oxygen at the Σ5 (210)[001] symmetric tilt grain boundary in fcc iridium, areal solute density 1/0.83 nm⁻² / r2SCAN (remark: not checked against measurements; a lower, rearranged form isn't counted; the fracture surfaces are metastable) / free-surface segregation energy from a substitutional site in bulk Ir (negative if bound) (solute left where the cleavage finds it): -4.04 eV